DFT-PBE gives a (101̄0) slab of tungsten mononitride (No. 194) (slab thickness = 9.8 Å) a work function of 4.46 eV. As measured, WN (phase not stated) has a work function of 5 eV (capacitor top electrode material).
MS2 predicts that a (110) slab of Mo₂W₅ (No. 12) (slab thickness = 12.9 Å) has a work function of 4.59 eV.
DFT-PBE gives a (110) surface slab of FeNi (thickness ≈ 9 Å, indexed as {100} in the underlying cubic cell, Ru substituted for the outermost Fe) a work function of 4.80 eV.
DFT-PBE predicts that the (110) surface of beta-brass (CuZn) (Pm-3m) (6.3 Å film) has a work function of 4.64 eV.
DFT-PBEsol gives a (111) slab of L12 Ir₃V (slab thickness = 4.4 Å) a work function of 5.14 eV.
optB88-vdW gives a (0001) film of Zr3Al (about 10 Å thick, with Nb for the outermost Zr) a work function of 4.50 eV.
DFT-PBEsol predicts that a (100) slab of lutetium nickel borocarbide (No. 139) (slab thickness = 5.1 Å) has a work function of 4.01 eV.
DFT-r2SCAN predicts that the (11-20) surface of NbSiC2 (P3m1) (6.4 Å film) has a work function of 4.26 eV.